Computed values

crystal  space group  case  theory  remark  result  observed
wurtzite SiC  -  -  DFT-PBEsol  -  ρ 3.220 g/cm3; mean distance to the closest neighbouring atom 1.883 Å; lattice parameter along the a axis 3.076 Å; lattice constant c 5.048 Å; shortest Si–X distance (X any atom) 1.883 Å  density 3.2 g/cm³ (2H wurtzite, single crystal, X-ray density, X-ray diffraction), a = 3.08, c = 5.05 Å (2H (wurtzite))
ZnSiO₃  C2/m  -  DFT-PBEsol  -  calculated band-gap energy 2.61 eV  -
AgInTeSe  I2₁2₁2₁  -  MACE-MPA-0 (machine-learned potential)  -  ΔHf -0.37 eV/atom  -
PtAgCu2  R-3m  -  rSCAN  -  density of states within about 0.2 eV of the Fermi energy 0.312 states/eV per atom; average band velocity magnitude at EF 9.534 10⁵ m/s  -
GaAlS3  C2/m  -  SevenNet-0 (machine-learned potential)  without LO-TO splitting  highest optical phonon frequency at Γ 367 cm⁻¹  -
GaAlAs₂  Cm  +1.6% [100] uniaxial strain  PW91  -  electron effective mass m* 0.07 mₑ  -
Sc₂MnO₃S  P6̄m2  -  DFT-PBEsol  -  density of states within about 0.2 eV of the Fermi energy 0.260 states/eV per atom; spin polarisation in the vicinity of the Fermi level -60.38 %  -
HfTiO₄  C2/m  (001) biaxial strain, ε∥ = +4.5%, ε⊥ = 0  DFT-PBEsol  -  elastic strain energy 61.32 meV per atom; average in-plane normal stress (+ tensile, − compressive) 14.76 GPa  -